First-principles data

## C (space group Fd-3m, no. 227), S-O pair (S_{C}–O_{C}), charge +1, Cs symmetry, atom: the defect's S, with 3 C as neighbours
r2SCAN meta-GGA results
on-site force constant (stiffest axis, with all other atoms held): 48.1 eV/Å²
on-site force constant (middle axis, with all other atoms held): 45.9 eV/Å²
on-site force constant (softest axis, with all other atoms held): 31.2 eV/Å²